Calculated properties

Sr₂Sc₂O₅ (space group C2/m); GGA-PBEsol; CBM effective mass 0.89 m_0
ZnPbSSe (space group P-6m2); GLLB-SC; CBM effective mass 0.36 m_0
InGa3S4Te2 (space group P1); HSE; CBM effective mass 0.25 m_0
Sr₂MgI₆ (space group C2/m); r²SCAN; CBM effective mass 0.41 m_0
Se₄O₉ (space group R3̄); r2SCAN+D3(BJ); CBM effective mass 1.60 m_0
B₂NP (space group Pmn2₁); r²SCAN; CBM effective mass 0.61 m_0
CsTaOI3Br (space group P1); GGA-PBEsol; CBM effective mass 1.03 m_0
InAsO4 (space group Cmcm); HSE; CBM effective mass 0.31 m_0
NaGaSi (space group P6₃/mmc); GGA-PBEsol (remark: doubtful: the gap is so narrow that the bands may be inverted); CBM effective mass 0.32 m_0
Cs3Au2Cl (space group Immm); r²SCAN; CBM effective mass 0.55 m_0
CuAgGa2Br8 (space group C2); r2SCAN+D4; CBM effective mass 0.42 m_0
MgZn₃Hg₂S₅Se (space group Cm); MVS; CBM effective mass 0.20 m_0
Mg₅ZnSSe₂Te₃ (space group Pm); GGA-PBEsol; CBM effective mass 0.18 m_0
AgHg₂BTe₄ (space group I4̄); mBJ; CBM effective mass 0.06 m_0
Na₂LiSbSe₄ (space group I4̄); AM05; CBM effective mass 0.84 m_0
SnAsS₃ (space group R3̄); r2SCAN+rVV10; CBM effective mass 0.48 m_0
Al6PAs4Sb (space group P3m1); HSE; CBM effective mass 0.38 m_0
RaAuOF (space group P4/nmm); HSE12s; CBM effective mass 0.51 m_0
InAl₄As₄Sb (space group Imm2); LDA; CBM effective mass 0.09 m_0
MgCdSi₂P₄ (space group I4̄); HLE17; CBM effective mass 0.47 m_0
Cs2KRbPt2C4 (space group Cm); LAK (remark: doubtful); CBM effective mass 0.38 m_0
InAl₆P₆As (space group R3m); r²SCAN; CBM effective mass 0.33 m_0
Ti₂N₂O (space group I4/mmm); r²SCAN (remark: doubtful); CBM effective mass 0.32 m_0
Mg₃CdO₄ (space group C2/m); LDA; CBM effective mass 0.28 m_0
MgLu₂HfO₆ (space group R3); HSE; CBM effective mass 0.44 m_0
Sr₂AgAuO₄ (space group C2/m); GGA-PBEsol; CBM effective mass 1.30 m_0
Ba₄SSe₃ (space group R3̄m); r2SCAN+D4; CBM effective mass 0.42 m_0
Ba₂MgBi₂ (space group Cmc2₁); vdW-DF-cx; CBM effective mass 0.08 m_0
CaAl2S4 (space group Cccm); MN15-L; CBM effective mass 0.69 m_0
LiCdSBr (space group P3m1); v2-sregTM; CBM effective mass 0.23 m_0
SbTaO₄ (space group I4₁/a); r²SCAN; CBM effective mass 0.86 m_0
AlIn₄P₄Sb (space group P1); r²SCAN; CBM effective mass 0.09 m_0